| Crystal | System | Theory | Remark | Result |
|---|---|---|---|---|
| SiO$_{2}$(101) (α-cristobalite, OCH$_{3}$ coverage 4.9 nm⁻²) | reaction OMe* + aniline → NHPh* + MeOH, 1.63 nm² surface unit cell, gas-phase pressure of 10 Pa | transition-state theory on HSE06-D3(BJ)//r²SCAN+rVV10 | r2SCAN+rVV10 missed its lab check on sticking probabilities | log10 of the net rate per site in s⁻¹ at 150 °C, for this reaction in the absence of competing ones -18.7; log10 of the net rate per site in s⁻¹ at 250 °C, for this reaction in the absence of competing ones -15.6; log10 of the net rate per site in s⁻¹ at 350 °C, for this reaction in the absence of competing ones -13.4; log10 of the net rate per site in s⁻¹ at 450 °C, for this reaction in the absence of competing ones -11.9 |
| bare W(110) surface | reaction Hf(NMe2)4 → C8H23HfN4* + H* (by C-H scission; Hf(NMe2)4 = tetrakis(dimethylamido)hafnium) at a full inhibitor layer of trichloro(propyl)silane (bound by Si(nPr)Cl3 → SiC3H7* + 3 Cl*; 1.3 per nm²), 1.48 nm² surface unit cell, gas-phase pressure of 10 Pa | transition-state theory on rev-vdW-DF2//r²SCAN+rVV10 | not checked against measurements; assumes that the H is carried off; the inhibitors move aside, over an unknown barrier; with estimated vibrations | log10 of the net rate per site in s⁻¹ at 150 °C, for this reaction in the absence of competing ones -1.8; log10 of the net rate per site in s⁻¹ at 250 °C, for this reaction in the absence of competing ones -2.8; log10 of the net rate per site in s⁻¹ at 350 °C, for this reaction in the absence of competing ones -3.4 |
| a-Si$_{3}$N$_{4}$ with 4.3 NH$_{2}$/nm² and 4.3 NH/nm² | reaction N-H* + HfCpCl3 → N-Hf(C5H5)Cl2* + HCl (HfCpCl3 = trichloro(cyclopentadienyl)hafnium) at a full inhibitor layer of acetylacetone (enol) (bound by Hacac + NH2* → C5H7O2* + NH3; 3.4 per nm²), less one molecule per cell,, 1.16 nm² surface unit cell, gas-phase pressure of 10 Pa | transition-state theory on optB88-vdW//r²SCAN+rVV10 | not checked against measurements; from a constrained structure, not a true saddle; its edge-sharing tetrahedra may be unusually reactive; one patch of a glass that a learned potential made; the separated products may be too high; the slab has a lower form; with estimated vibrations | log10 of the net rate per site in s⁻¹ at 150 °C, for this reaction in the absence of competing ones -16.8; log10 of the net rate per site in s⁻¹ at 250 °C, for this reaction in the absence of competing ones -14.3; log10 of the net rate per site in s⁻¹ at 350 °C, for this reaction in the absence of competing ones -12.6 |
| amorphous TiO$_{2}$ with 4.1×10¹⁴ OH/cm² | reaction Ru(cymene)(chd) → Ru(cymene)* + chd (Ru(cymene)(chd) = (1,3-cyclohexadiene)(p-cymene)ruthenium), 1.46 nm² surface unit cell, gas-phase pressure of 10 Pa | transition-state theory on rev-vdW-DF2//r²SCAN+rVV10 | this method missed its lab check on sticking probabilities; a higher saddle may lie on the way; a lower path may exist; a spin crossing wasn't calculated; one patch of a glass that a learned potential made; the saddle covers only part of the step; with estimated vibrations | log10 of the net rate per site in s⁻¹ at 150 °C, for this reaction in the absence of competing ones -12.7; log10 of the net rate per site in s⁻¹ at 250 °C, for this reaction in the absence of competing ones -10.7; log10 of the net rate per site in s⁻¹ at 350 °C, for this reaction in the absence of competing ones -9.4; log10 of the net rate per site in s⁻¹ at 450 °C, for this reaction in the absence of competing ones -8.4 |
| bare Ru(0001) surface | reaction [C4H9S]* + AlMe3 → Me* + [C4H9S]AlMe2* (AlMe3 = trimethylaluminium) at a full inhibitor layer of butanethiol (bound by BuSH → C4H9S* + ½ H2; 5.7 per nm²), less one molecule per cell,, 1.57 nm² surface unit cell, gas-phase pressure of 10 Pa | transition-state theory on optB88-vdW//r²SCAN+rVV10 | not checked against measurements; from a constrained structure, not a true saddle; the product can fall back, so it assumes a further step that takes 1 s; the separated products may be too high; the top may be a constrained point on the way into the layer; with estimated vibrations | log10 of the net rate per site in s⁻¹ at 150 °C, for this reaction in the absence of competing ones -5.0; log10 of the net rate per site in s⁻¹ at 250 °C, for this reaction in the absence of competing ones -6.8; log10 of the net rate per site in s⁻¹ at 350 °C, for this reaction in the absence of competing ones -8.0 |
| amorphous Al2O3 with 7.2 OH per nm² | reaction O-H* + SiCl4 → O-SiCl3* + HCl, 1.11 nm² cell, gas at 10 Pa | transition-state theory on HSE06-D3(BJ)//r²SCAN+rVV10 | r2SCAN+rVV10 missed its lab check on sticking probabilities; a higher saddle may lie on the way; includes a surface proton's move; one patch of a glass that a learned potential made; other bonds change too; the slab has a lower form | log10 of the net rate per site in s⁻¹ at 150 °C, for this reaction in the absence of competing ones 4.3; log10 of the net rate per site in s⁻¹ at 250 °C, for this reaction in the absence of competing ones 4.2; log10 of the net rate per site in s⁻¹ at 350 °C, for this reaction in the absence of competing ones 4.2; log10 of the net rate per site in s⁻¹ at 450 °C, for this reaction in the absence of competing ones 4.1 |
| bare Cu(111) | reaction HfCp(NMe2)3 → C11H22HfN3* + H* (by C-H scission; HfCp(NMe2)3 = (cyclopentadienyl)tris(dimethylamido)hafnium) at a full inhibitor layer of diethyl sulfide (bound by Et2S → C4H9S* + ½ H2; 2.7 per nm²), 1.48 nm² cell, gas at 10 Pa | transition-state theory on rev-vdW-DF2//r²SCAN+rVV10 | not checked against measurements; a product has no bond to the surface, and might desorb; an unconfirmed saddle; assumes that the H is carried off; with estimated vibrations | log10 of the net rate per site in s⁻¹ at 150 °C, for this reaction in the absence of competing ones -11.1; log10 of the net rate per site in s⁻¹ at 250 °C, for this reaction in the absence of competing ones -9.5; log10 of the net rate per site in s⁻¹ at 350 °C, for this reaction in the absence of competing ones -8.3 |
| clean (100) surface of TiN | reaction [Cl]* + Ru(EtCp)2 → EtCp* + [Cl]Ru(EtCp) (Ru(EtCp)2 = bis(ethylcyclopentadienyl)ruthenium) at a full inhibitor layer of trichloro(propyl)silane (bound by Si(nPr)Cl3 → SiC3H7Cl2* + Cl*; 1.7 per nm²), less one molecule per cell,, 1.78 nm² surface unit cell, gas-phase pressure of 10 Pa | transition-state theory on optB88-vdW//r²SCAN+rVV10 | not checked against measurements; no saddle was found; the products lie above the transition state; with estimated vibrations | log10 of the net rate per site in s⁻¹ at 150 °C, for this reaction in the absence of competing ones -35.2; log10 of the net rate per site in s⁻¹ at 250 °C, for this reaction in the absence of competing ones -25.2; log10 of the net rate per site in s⁻¹ at 350 °C, for this reaction in the absence of competing ones -19.2 |
| amorphous HfO$_{2}$ with 6.7×10¹⁴ OH/cm² | reaction O-H* + HfCp(NMe2)3 → O-Hf(C5H5)(NMe2)2* + HNMe2 (HfCp(NMe2)3 = (cyclopentadienyl)tris(dimethylamido)hafnium) at a full inhibitor layer of acetic acid (bound by AcOH + OH* → C2H3O2* + H2O; 6.7 per nm²), less one molecule per cell,, 1.19 nm² surface unit cell, gas-phase pressure of 10 Pa | transition-state theory on rev-vdW-DF2//r²SCAN+rVV10 | not checked against measurements; a surface atom is drawn up, over an unknown barrier; from a constrained structure, not a true saddle; one patch of a glass that a learned potential made; other bonds change too; the separated products may be too high; the top may be a constrained point on the way into the layer; with estimated vibrations | log10 of the net rate per site in s⁻¹ at 150 °C, for this reaction in the absence of competing ones -29.7; log10 of the net rate per site in s⁻¹ at 250 °C, for this reaction in the absence of competing ones -25.4; log10 of the net rate per site in s⁻¹ at 350 °C, for this reaction in the absence of competing ones -22.5 |
| bare Mo(110) | reaction SiH3(NiPr2) → SiH2(NiPr2)* + H* (SiH3(NiPr2) = (diisopropylamino)silane) at a full inhibitor layer of aniline (bound by aniline → C6H6N* + ½ H2; 2.6 per nm²), less one molecule per cell,, 1.54 nm² cell, gas at 10 Pa | transition-state theory on rev-vdW-DF2//r²SCAN+rVV10 | not checked against measurements; from a constrained structure, not a true saddle; other bonds change too; the true top may be higher; with estimated vibrations | log10 of the net rate per site in s⁻¹ at 150 °C, for this reaction in the absence of competing ones 4.3; log10 of the net rate per site in s⁻¹ at 250 °C, for this reaction in the absence of competing ones 4.3; log10 of the net rate per site in s⁻¹ at 350 °C, for this reaction in the absence of competing ones 4.3 |